Compound & Space group & Functional & Bulk modulus [GPa] \\
\hline
Sc2Zr3Zn2 & R3m, rhombohedral & PBEsol & 88 \\
Sr2Cu3Ge & R-3m & SevenNet-l3i5 (machine-learned potential) & 49 \\
CaMg2NAs & P4/mmm, tetragonal & PBEsol & 80 \\
KAg3ZrSe4 & P-43m, cubic & PET-OMat-S (machine-learned potential) & 28 \\
CuAuBi3 & P21/m & PET-OMat-S (machine-learned potential) & 52 \\
Zr2ZnN & R-3m, rhombohedral & r2SCAN & 135 \\
Zr4In3 & P6/mmm & r2SCAN & 105 \\
Hf4GeC2S & P-6m2, hexagonal & PBEsol & 174 \\
Ir5Cd & P4/mmm, tetragonal & PET-OMat-S (machine-learned potential) & 250 \\
ScPt2Al & P6_3/mmc, hexagonal & PET-OMat-S (machine-learned potential) & 144 \\
SrMgS4 & I222, orthorhombic & PBEsol & 51 \\
AsB3O6 & C2, monoclinic & r2SCAN & 59 \\
Ga2Sc3N5 & C2/m, monoclinic & PET-MAD-S 1.6 (machine-learned potential) & 212 \\
CuInAl3GaSe8 & R3m, rhombohedral & PBEsol & 72 \\
ZrRuAg2 & I4/mmm, tetragonal & PBEsol & 166 \\
Nb2W2CN3 & P3m1, trigonal & PBEsol & 361 \\